Formula, Symmetry, System, Method, Remark, Result
Au2HgScSi2, P-6m2, ε_biax = +4.5% in the (0001) plane, PBEsol, -, "density of states within about 0.2 eV of the Fermi level 0.302 states/eV per atom; energy relative to the unstrained cell 38.59 meV/atom; mean in-plane stress, positive in tension 6.983 GPa"
Pd3Rb2Se4, Fmmm, -, r2SCAN, -, formation energy -0.84 eV/atom
Ti2NbZn, Cmmm, -, HSE06, -, volume 16.6 Å³/atom
HfLu2MgO6, R-3, -, r2SCAN+D3(BJ)-ATM, -, electron effective mass 0.50 m_e
Ba2CaSb2Sr, P-4m2, -, optB88-vdW, -, shear modulus (Hill average) 11.46 GPa; Young's modulus (Hill average) 30.13 GPa; elastic constant C11 44.37 GPa; elastic constant C12 17.01 GPa; elastic constant C13 17.97 GPa; elastic constant C33 48.53 GPa
WSeTe, Pm, -, LDA, doubtful: it includes the strain energy of another functional's geometry, formation energy -0.33 eV/atom
AuIn2Ti, P4/mmm, "ε_[001] = -3.6%, uniaxial", r2SCAN, without LO-TO splitting, highest zone-center phonon 231 cm-1
CGe2Si5, P3m1, -, MACE-MPA-0 (machine-learned potential), -, volume 18.8 Å³/atom
BaGe2Sn3, P6/mmm, -, r2SCAN+SOC, -, volume 28.4 Å³/atom
AlInZn2, P4/mmm, -, BEEF-vdW, -, volume 19.1 Å³/atom
GeNiTi, Pnma, "+2% strain along [010], no Poisson relaxation", r2SCAN, -, "energy relative to the unstrained cell 4.395 meV/atom; uniaxial stress, positive in tension 5.066 GPa"
BaIn2Se2Te2, Cccm, -, r2SCAN, -, hole mass (harmonic mean over directions) 0.763 m_e; highest zone-centre vibration of the computed cell 222.8 cm⁻¹
Ba3Cu6Mg2Zn, C2/m, -, r2SCAN+SOC, doubtful: it includes the strain energy of another functional's geometry, formation energy -0.07 eV/atom
Sc3GaAlN5, I4mm, -, PBEsol, without LO-TO splitting, highest zone-center phonon 751 cm-1
BaMgMoO6Sr, F-43m, -, PBEsol, -, volume 12.6 Å³/atom
MgV4AlC2, P-6m2, -, HSE06, -, volume 12.3 Å³/atom
BeMg3S4, R-3m, -, HSE06, doubtful, hole mass (harmonic mean over directions) 0.610 m_e
La2O3Y, P-3m1, ε_biax = -2.4% in the (0001) plane, MACE-MPA-0 (machine-learned potential), -, volume 15.5 Å³/atom
Ge2Pd3PtSi2, Amm2, -, PBEsol, -, lowest optical phonon at the zone centre (negative if imaginary) 87.49 cm⁻¹; electron-phonon coupling constant λ 0.245; electrons' mean free path at 300 K 15.47 nm
W2S3Se, P3m1, -, r2SCAN+D3(BJ), -, volume 18.6 Å³/atom
AlGaN2, Cm, -, r2SCANh, -, calculated smallest direct gap 4.186 eV
Ru4RhAl5, P4/m, -, PBEsol, without LO-TO splitting, highest zone-center phonon 357 cm-1
SnSiO4, P2/c, -, PBEsol, -, shear modulus (Hill average) 123.2 GPa; Young's modulus (Hill average) 314.9 GPa; Poisson's ratio (Hill average) 0.279; longitudinal speed of sound in a polycrystal 8.161 km/s; transverse speed of sound in a polycrystal 4.521 km/s
AgGaHg2S4, I-42m, -, r2SCAN, -, calculated smallest direct gap 0.534 eV